Relaxed structures from a DFT study of the gas-phase abstraction MoI4 + SiCl3 → MoI3 + SiCl3I

They can include metastable forms and fragments. Learned potentials proposed many of the starting structures.

The products' complex (3 Cl, 4 I, 1 Mo and 1 Si atoms, quartet), relaxed in ωB97X-D3(BJ):
9
pbc="F F F"
Mo 0.841 0.544 -1.185
I 3.366 1.048 -1.478
I 1.438 -0.523 1.379
I 0.111 0.591 -3.67
I -0.143 2.696 -0.129
Cl -1.45 -0.775 -0.631
Si -0.925 -0.985 1.342
Cl -1.96 0.291 2.479
Cl -1.277 -2.886 1.893

The reactants' complex (3 Cl, 4 I, 1 Mo and 1 Si atoms, quartet), relaxed in ωB97X-D3(BJ):
9
pbc="F F F"
Mo 1.132 0.521 -0.556
I 3.272 1.508 -1.606
I 2.012 -0.752 1.458
I 0.189 -0.933 -2.414
I -0.247 2.583 -0.004
Cl -2.787 -0.007 -0.491
Si -1.099 -0.505 0.539
Cl -1.402 0.129 2.453
Cl -1.069 -2.543 0.621
